Calculated properties

Within PBEsol ΔSCF on r²SCAN geometries, the N-Si pair (N$_\text{P}$–Si$_\text{Ga}$) in zinc-blende gallium phosphide (No. 216) (charge -1, atom: N with 1 Si at 1.72 Å and 2 Ga at 1.95 Å, part of the defect) (remark: such values missed their lab check; one k-point can split like atoms by about 0.3 eV) is found to have a core-level N 1s binding-energy shift (relative to N on P's site at charge 0) of -1.25 eV.
Within r²SCAN ΔSCF on r²SCAN+rVV10 geometries, an N atom (in C8H27HfN4; bonded to 2 C and Hf) of reacted Hf(NMe2)4 (turned into C8H27HfN4 (with H3 from the slab, on O)) on (111) face of TiN with a full O adlayer, one-third H-capped, occupying the positions of the missing next N layer (coverage 0.62 per nm²) (remark: not checked against measurements; an idealized termination; other products may be lower; the hole is probably overscreened in this small cell; a charge-transfer final state, so the main line may lie higher) is found to have a core-level N 1s binding-energy shift (relative to N bonded to 2 C and Hf in gaseous Hf(NMe2)4, after adding the adsorbate-free surface's work function) of 0.19 eV and a final-state (screening) part of the N 1s shift (relative to N bonded to 2 C and Hf in gaseous Hf(NMe2)4, after adding the adsorbate-free surface's work function) of -1.38 eV.
Within HSE06 ΔSCF on r²SCAN+rVV10 geometries, an N atom (in NH2; bonded to 2 H, and to C of the surface; accepting an H bond from O, donating an H bond to O) of reacted NH3 (split into CH5N (with CH3 from the slab, with no bond to the surface) and H (on O)) on α-cristobalite SiO$_{2}$(101) with a surface OCH$_{3}$ density of 4.9 nm⁻² (coverage 0.61 per nm²) (remark: not checked against measurements; other products may be lower) is found to have a core-level N 1s binding-energy shift (relative to N bonded to 3 H in gaseous NH3) of -1.10 eV.
Within RPBE ΔSCF on r²SCAN+rVV10 geometries, an N atom (bonded to 2 C and Si; one of 2 alike) of intact adsorbed SiH2(NEt2)2 on clean Ru(0001) (coverage 0.63 per nm²) (remark: not checked against measurements; at best metastable, as a reacted form is lower) is found to have a core-level N 1s binding-energy shift (relative to N bonded to 2 C and Si in gaseous SiH2(NEt2)2, after adding the adsorbate-free surface's work function) of -0.27 eV.
Within PBEsol ΔSCF on r²SCAN geometries, an N atom (bonded to 6 Ti at 2.09 to 2.24 Å; 2.9 Å from the defect's centre; 4.4 Å into the electrode from the electrode's other outer plane) at O on N's site (4.4 Å into the electrode from the electrode's outer plane) in a stack of TiN(001)/m-HfO$_{2}$(010)/TiN(001) stack with 7.5 extra O atoms per nm² (remark: atoms' shifts narrowly missed their lab check; one small model of the interface) is found to have a core-level N 1s binding-energy shift (relative to the same atom without the defect) of -0.11 eV, an initial-state part of the N 1s shift (relative to the same atom without the defect) of -0.10 eV and a final-state (screening) part of the N 1s shift (relative to the same atom without the defect) of -0.01 eV.
The Sc-Y pair (Sc$_\text{Al}$–Y$_\text{Al}$) in wurtzite aluminum nitride (No. 186) (charge 0, atom: N with 2 Al at 1.84 Å, 1 Sc at 2.04 Å and 1 Y at 2.16 Å, 2.0 Å from the defect) was studied in r²SCAN ΔSCF (remark: such values missed their lab check), where its core-level N 1s binding-energy shift (relative to the perfect crystal) equals -0.75 eV, its initial-state part of the N 1s shift (relative to the perfect crystal) equals -0.46 eV and its final-state (screening) part of the N 1s shift (relative to the perfect crystal) equals -0.29 eV.
Within r²SCAN ΔSCF on r²SCAN+rVV10 geometries, an N atom (bonded to 2 C and Ti, and to Zr of the surface; N-C 1.47 Å, N-Ti 2.00 Å, N-surface Zr 2.44 Å) of intact adsorbed Ti(NMe2)4 on OH-terminated m-ZrO$_{2}$(-111) (4.5 bridging OH nm⁻²) (coverage 0.75 per nm²) (remark: not checked against measurements; a bond of the surface opens) is found to have a core-level N 1s binding-energy shift (relative to N bonded to 2 C and Ti in gaseous Ti(NMe2)4) of 0.05 eV, an initial-state part of the N 1s shift (relative to N bonded to 2 C and Ti in gaseous Ti(NMe2)4) of 1.22 eV and a final-state (screening) part of the N 1s shift (relative to N bonded to 2 C and Ti in gaseous Ti(NMe2)4) of -1.17 eV.
Within r²SCAN ΔSCF on HSE06 geometries, an N atom (bonded to 1 H at 1.01 Å and 2 Si at 1.70 to 1.74 Å; 5.1 Å from the defect's centre; 2.9 Å into the amorphous Si3N4 from the other interface) at an N vacancy (charge -3; 5.8 Å into the amorphous Si3N4 from the interface) in a stack of SiO2 on Si3N4 (remark: atoms' shifts narrowly missed their lab check; one small model of the interface; atoms move off their sites; a lower structure may be missing) is found to have a core-level N 1s binding-energy shift (relative to the mean line inside the amorphous Si3N4 without the defect) of -0.26 eV.
Within r²SCAN ΔSCF on r²SCAN+rVV10 geometries, an N atom (bonded to 2 C and W, and to Mo of the surface) of intact adsorbed W(NtBu)2(NMe2)2 on clean Mo(110) (coverage 0.65 per nm²) (remark: not checked against measurements; partly dissociated, with a bond stretched by over 18%; at best metastable, as a reacted form is lower) is found to have a core-level N 1s binding-energy shift (relative to N bonded to 2 C and W in gaseous W(NtBu)2(NMe2)2, after adding the adsorbate-free surface's work function) of -0.55 eV, an initial-state part of the N 1s shift (relative to N bonded to 2 C and W in gaseous W(NtBu)2(NMe2)2, after adding the adsorbate-free surface's work function) of 1.55 eV and a final-state (screening) part of the N 1s shift (relative to N bonded to 2 C and W in gaseous W(NtBu)2(NMe2)2, after adding the adsorbate-free surface's work function) of -2.10 eV.
Within PBEsol ΔSCF on HSE06 geometries, an N atom (bonded to 1 N at 1.64 Å, 2 Si at 1.78 to 1.82 Å and 1 Ga at 2.06 Å; 2.7 Å from the defect's centre; 1.3 Å into the amorphous Si3N4 from the interface at the Ga face (0001) of GaN) at an N dangling bond (backed by two Si and one Ga) (charge +1; 1.3 Å into the amorphous Si3N4 from the interface at the Ga face (0001) of GaN) in a stack of Si$_{3}$N$_{4}$/GaN stack with interfaces on the polar GaN faces (remark: atoms' shifts narrowly missed their lab check; one small model of the interface; includes a wider rearrangement of the stack) is found to have a core-level N 1s binding-energy shift (relative to the same atom without the defect) of 2.33 eV, an initial-state part of the N 1s shift (relative to the same atom without the defect) of 2.65 eV and a final-state (screening) part of the N 1s shift (relative to the same atom without the defect) of -0.32 eV.
Within HSE06 ΔSCF on r²SCAN+rVV10 geometries, an N atom (bonded to 2 C and Hf; one of 3 alike) of intact adsorbed Hf(NEtMe)4 on fluorinated monoclinic HfO$_{2}$(-111) with a surface F density of 18.3 × 10¹⁴ cm⁻² (coverage 0.76 per nm²) (remark: not checked against measurements; the surface is metastable, as it has a lower form; a bond of the surface opens) is found to have a core-level N 1s binding-energy shift (relative to N bonded to 2 C and Hf in gaseous Hf(NEtMe)4) of 0.98 eV.
Within RPBE ΔSCF on r²SCAN+rVV10 geometries, an N atom (in C8H24N4Ta; bonded to 2 C and Ta; N-C 1.44 to 1.45 Å, N-Ta 2.03 Å) of reacted Ta(NMe2)5 (split into C8H24N4Ta (on Si and Ti) and C2H6N (on Ti)) on bare C54-phase TiSi$_{2}$(001) (coverage 0.64 per nm²) (remark: not checked against measurements; the thin slab distorts; the surface is metastable, as it has a lower form; other products may be lower) is found to have a core-level N 1s binding-energy shift (relative to N bonded to 2 C and Ta in gaseous Ta(NMe2)5, a mean over 5 such atoms, after adding the adsorbate-free surface's work function) of -1.10 eV.